Within r2SCAN+rVV10, monoclinic V<sub>2</sub>PdSe<sub>2</sub>S<sub>4</sub> in C2/m is found to have a resistivity times mean free path along worst axis of 387 ×10⁻¹⁶ Ω m².
Within r2SCAN+rVV10, orthorhombic PaAuFrTe<sub>3</sub> in Cmcm is found to have a formation energy of -0.97 eV per atom.
tetragonal AuMoTiHf in P4mm was studied in r2SCAN, where its shear modulus equals 46.9 GPa, its Young's modulus equals 128 GPa, its Poisson ratio equals 0.37, its density equals 12.3 g/cm³, its hydrostatic bulk modulus equals 163 GPa and its universal anisotropy index equals 0.20.
cubic VRh<sub>3</sub>S<sub>4</sub> in P-43m was studied in r2SCAN, where its absorption of a small sphere in water (400 to 700 nm) equals 18 μm²/μm³ and its absorption of a small sphere in water (700 to 1350 nm) equals 6.0 μm²/μm³.